monoclinic C16H6O8Pb2 in No. 12 by r²SCAN+rVV10 => slope of Eg versus pressure -65.9 meV/GPa, theoretical derivative of the band gap with respect to ln V 2.03 eV, theoretical rate of change of the minimum vertical gap with the natural logarithm of volume 2.03 eV, bulk modulus 30.8 GPa
orthorhombic LiBaNpTe3 in No. 63 by r²SCAN+rVV10 => Ba NQCC (absolute value) 18.1 MHz, Ba NQR frequency ν_NQR (highest line) 9.48 MHz
cubic Ta2Ni21B6 in No. 225 by DFT (r2SCAN) => density of states at the Fermi level 0.64 per eV per atom
orthorhombic Zr3Pd4Ge4 in No. 71 by DFT (r2SCAN) => Drude plasma frequency 1.81 eV, rms band velocity at the Fermi level 3.14 ×10⁵ m/s, ρ0λ product 57.7 ×10⁻¹⁶ Ω m², smallest principal plasma frequency 1.11 eV, largest principal plasma frequency 2.25 eV, ρ × λ (best axis) 39.7 ×10⁻¹⁶ Ω m²